Computed values

When Si6CSn2Ge3 [C2, No. 5] is calculated with r2SCAN meta-GGA (remark: without LO-TO splitting), the highest zone-center phonon is 646 cm-1.
We ran SCAN on Ni3Al2Sn [P-3m1, No. 164] and found that its density of states within about 0.2 eV of the Fermi level is 0.306 states/eV per atom.
We ran r2SCAN meta-GGA on Ag2HgCl2Br2 [C2, No. 5] and found that its calculated smallest direct gap is 1.600 eV.
We ran DFT-LDA on Ge5Sn [I-4m2, No. 119] and found that its density of states within about 0.2 eV of the Fermi level is 0.059 states/eV per atom.
We ran GGA-PBEsol on Sr3Sc2Li2O5Se2 [I4/mmm, No. 139] and found that its formation energy is -2.70 eV/atom.
When TaNbGaB [Cm] is calculated with optB88-vdW, the density of states within about 0.4 eV of the Fermi level is 0.358 states/eV per atom.
We ran r2SCAN+D3(BJ) on lithium niobate-type magnesium titanate and found that its calculated band gap is 3.89 eV. Measurements on MgTiO3 (geikielite, R-3) find a band gap of 3.7 eV.
When InGa3As3Sb [Pm, No. 6] (on the lattice of InGa3P3Sb) is calculated with HSE06 hybrid DFT, the calculated smallest direct gap is 0.553 eV.
When TiGeO4 [P21212, No. 18] (on the lattice of SnGeO4) is calculated with HSE06 hybrid DFT, the calculated band gap is 3.48 eV.
We ran DFT-LDA on CdAlSbSe [R3m, No. 160] and found that its formation energy is -0.38 eV/atom.
We ran GGA-PBEsol on Mg2Zn3Se4Te [Imm2, No. 44] (at 2 GPa) and found that its static dielectric constant is 9.0.
We ran r2SCAN meta-GGA on Co2SbAsS2 [P21, No. 4] (+3% uniaxial strain along [001]) and found that its volume is 15.8 Å³/atom.
We ran r2SCAN meta-GGA on La2InCuSi2 [P-6m2, No. 187] (on the lattice of La2AgCuSi2) and found that its mean distance to the nearest neighbour is 2.730 Å and its mean distance from the In site to its 3 nearest neighbours is 2.516 Å.
When Li3BrI2 [Imm2, No. 44] is calculated with PBEsol+D3(BJ), the calculated band gap is 4.09 eV.
We ran r2SCAN+rVV10 on MgTaCo2 [P4/mmm] (-0.8% biaxial strain in the (001) plane) and found that its volume is 14.0 Å³/atom.
When Pt6AlGe [I-42m, No. 121] is calculated with r2SCAN meta-GGA, the density of states within about 0.2 eV of the Fermi level is 0.495 states/eV per atom.
When SnCd4Se5 [I-4, No. 82] (+2% biaxial strain in the (001) plane) is calculated with B3LYP, the calculated smallest direct gap is 2.480 eV.
We ran GGA-PBEsol on W3S8O [Cmmm, No. 65] (at 2 GPa) and found that its volume is 25.4 Å³/atom.
We ran rVV10 on Sn2TeSe5S [Cm, No. 8] and found that its volume is 27.1 Å³/atom.
We ran r2SCAN meta-GGA on Rb2P3N3 [Fmmm, No. 69] and found that its electron effective mass is 0.34 m_e.
We ran PBEsol+D3 on ordered Rb0.5Li0.5I [Cmcm, No. 63] and found that its volume is 37.4 Å³/atom.
We ran PET-MAD-S 1.6 (machine-learned potential) on RbZnBiF6 [P312, No. 149] and found that its formation energy is -2.67 eV/atom.
When Pd2InHf [P4/mmm, No. 123] is calculated with HSE06 hybrid DFT, the formation energy is -0.81 eV/atom.
When La4PAsSb2 [P2/m, No. 10] (+1% uniaxial strain along [001]) is calculated with r2SCAN+D3(BJ)-ATM+SOC, the density of states within about 0.2 eV of the Fermi level is 0.084 states/eV per atom.